DFT results

Ag3Pt3Mo2 [Amm2, #38] was studied in DFT-r2SCAN, where its density equals 14.27 g/cm³, its mean distance to the nearest neighbour equals 2.699 Å, its lattice constant a equals 4.551 Å, its lattice constant b equals 5.632 Å, its lattice constant c equals 9.993 Å and its mean distance from the Pt site to its 12 nearest neighbours equals 2.832 Å.
Within DFT-r2SCAN, ordered BaGe0.5Si0.5N2 [I-4, #82] is found to have a volume of 15 Å³ per atom.
Within DFT-PBEsol, AuBiS2 [R-3m] (-1.5% biaxial strain in the (0001) plane) is found to have a lowest optical phonon at the zone centre (negative if imaginary) of 42.95 cm⁻¹, a mean electronic relative permittivity of 10.11 and a long-wavelength refractive index (mean over directions) of 3.180.
GaBN2 [Pmc21] was studied in DFT (LDA), where its volume equals 8 Å³ per atom.
Within DFT-HSE06, Ga4Zn3Y [P4/mmm, #123] is found to have a density of states within about 0.2 eV of the Fermi level of 0.160 states/eV per atom.
Within DFT-HSE06, SnZn2O4 [Cmmm, #65] is found to have a theoretical smallest direct gap of 2.591 eV.
WVZr4N6 [C2/m, #12] was studied in r2SCAN+rVV10 (remark: not the ground state), where its density of states within about 0.4 eV of the Fermi level equals 0.275 states/eV per atom, its spin polarisation near the Fermi level equals 24.86 % and its largest spin moment on one atom equals 1.979 μB.
ordered Sn0.5Ge0.5Se0.5Te0.5 [P4mm, #99] was studied in SOGGA11, where its lowest optical phonon at the zone centre (negative if imaginary) equals 47.49 cm⁻¹.